DFT results

According to DFT (PBE), hexagonal La2Pd4Ga3Al3 (space group P6/mmm) has a D(E) averaged from about 0.4 eV below to about 0.4 eV above E_F of 0.442 states/eV per atom. According to revPBE, monoclinic Ti2NbN3 (space group C2/m) (shear strain of +3.6% between the [010] and [100] directions) has a D(E) averaged from about 0.4 eV below to about 0.4 eV above E_F of 0.421 states/eV per atom.